First-principles data

compound	symmetry	case	method	remark	energy relative to the Pmmm order [meV/atom]
W₂NiPt	No. 63	-	HSE06	doubtful: it includes the strain energy of another functional's geometry	27.37
Cs4AuH3	Fmmm	Fmmm order	r2SCAN	-	0.049
ordered YSc₀.₅In₀.₅N₂	No. 25	-	HSE06	-	-21.62
VPdPt	No. 70	-	mBEEF	doubtful: it includes the strain energy of another functional's geometry	-7.630